1. CH3BCl5NSi (space group P21/m): rVV10 E_f -0.88 eV atom⁻¹
2. Au6Pd (space group R-3m): MS-PBEl (remark: doubtful: it includes the strain energy of another functional's geometry) E_f -0.02 eV atom⁻¹
3. Na2TlPSe4 (space group I-42m): GGA-PBEsol average volume per atom 27.4 Å³/atom
4. CoFe (space group C2/m): GGA-PBEsol average DOS within approximately ±0.2 eV of the Fermi level 1.763 states/eV per atom, average band velocity magnitude at E_F 2.282 10⁵ m/s, spin polarization around the Fermi energy 19.79 %, max. atomic spin moment m_s 0.393 μB; vs experiment: CoFe (CuZn type, Pm-3m): ordered moment = 3 μB (for Fe, ordered state)
5. scheelite-type SrMoO4 (space group I41/a), at 8 GPa: r²SCAN effective mass of electrons 2.81 m₀
6. Al4NbRu5 (space group P4/mmm): LAK E_f -0.72 eV atom⁻¹
7. Sn3Te4 (space group C2/m): GGA-PBEsol average DOS within approximately ±0.2 eV of the Fermi level 0.543 states/eV per atom, G_VRH 5.80 GPa, VRH-averaged elastic modulus E 16.60 GPa, Voigt-Reuss-Hill Poisson ratio ν_VRH 0.431, longitudinal sound speed in the polycrystalline material 2.681 km s⁻¹, polycrystalline transverse sound velocity 0.932 km s⁻¹
8. Ba2MnO6Pb (space group P-3m1), spins up-up-down: SCAN0 max. atomic spin moment m_s 2.960 μB